First-principles data

ZnCoS2 (space group I-42d), (110) facet by r²SCAN → specific surface energy 0.71 J m⁻²
Pb3MoO6 (space group P-1), (10-1) surface by r²SCAN → specific surface energy 0.29 J m⁻²
Fe8Co3Au (space group P4/mmm), (112) surface by r²SCAN → specific surface energy 2.39 J m⁻²
LiCoO2 (space group Pnma), (102) surface, no spin by r²SCAN → specific surface energy 1.54 J m⁻²
MgZn2-type ZrRu2, (11-23) facet by r²SCAN → specific surface energy 2.61 J m⁻²
MgCdCl4 (space group P2/m), (001) surface by r²SCAN+rVV10 → specific surface energy 0.10 J m⁻²
CaCu4Cd2 (space group I4/mmm), (101) facet by r²SCAN → specific surface energy 0.93 J m⁻²
InGeS (space group P3m1), (11-20) facet by r²SCAN+rVV10 → specific surface energy 0.65 J m⁻²
(ClF2)(PF6) (space group Pcca), (210) surface by r²SCAN+rVV10 → specific surface energy 0.20 J m⁻²
magnesium cobaltite (space group P2/m), (111) facet, ISPIN = 1 by r²SCAN → specific surface energy 1.31 J m⁻²
Cs3TaO4 (space group P63mc), (11-20) facet by r²SCAN (remark: perhaps lowered by a distortion) → specific surface energy 0.15 J m⁻²
ordered CsGe0.5Si0.5 (space group I-4c2), (211) facet by r²SCAN (remark: may be polar) → specific surface energy 0.26 J m⁻²
silicon dioxide (space group Immm), (010) facet by r²SCAN (remark: may be polar) → specific surface energy 0.81 J m⁻²; vs experiment: SiO2 (amorphous): mean surface energy 0.259 J/m² (296 K, heat of solution)
RuIr2ZnGa2Ge2 (space group Pnn2), (102) facet by PBEsol (remark: may be polar) → specific surface energy 1.89 J m⁻²
CdTe2 (space group Pnnm), (011) surface by r²SCAN+rVV10 (remark: perhaps lowered by a distortion) → specific surface energy 0.38 J m⁻²
Sc3Rh4In (space group Im-3m), (111) surface by r²SCAN → specific surface energy 1.99 J m⁻²
K2BaMo2O8 (space group R3m), (01-15) facet by r²SCAN+rVV10 → specific surface energy 0.55 J m⁻²
La4TiV4O15 (space group C2/c), (10-1) facet by r²SCAN → specific surface energy 1.04 J m⁻²
Nb2MoSb2AsTe4 (space group I-42m), (100) surface by r²SCAN+rVV10 → specific surface energy 1.02 J m⁻²
Sc3MgNbP5 (space group P63mc), (10-13) facet by r²SCAN → specific surface energy 1.35 J m⁻²
iron orthoniobate (space group P-421m), (110) facet by r²SCAN → specific surface energy 0.66 J m⁻²
Ag2BiZn2AlTe2O12 (space group I41/acd), (101) surface by r²SCAN → specific surface energy 1.03 J m⁻²
Li2CuBi (space group F-43m), (210) facet by r²SCAN → specific surface energy 0.61 J m⁻²
Cs2LuGaO4 (space group P1), (001) facet by r²SCAN (remark: may be polar) → specific surface energy 0.64 J m⁻²
(O2)NbF6 (space group Immm), (010) surface by r²SCAN+rVV10 (remark: perhaps lowered by a distortion) → specific surface energy 0.23 J m⁻²
TiV11Ga3Si (space group Cm), (12-1) facet by PBEsol → specific surface energy 2.49 J m⁻²
CaAs2O6 (space group P63/mcm), (10-12) facet by r²SCAN → specific surface energy 0.87 J m⁻²
LiCu2TaS4 (space group P-42m), (001) facet by r²SCAN → specific surface energy 0.27 J m⁻²
AlWO4 (space group C2/m), (11-1) facet by r²SCAN → specific surface energy 1.65 J m⁻²
CaMnAlF7 (space group P2/m), (10-1) facet by r²SCAN+U → specific surface energy 0.58 J m⁻²
Cs4Te3S3 (space group P1), (001) surface by r²SCAN → specific surface energy 0.16 J m⁻²
L21 Ru2TaAl, (331) facet by r²SCAN → specific surface energy 3.26 J m⁻²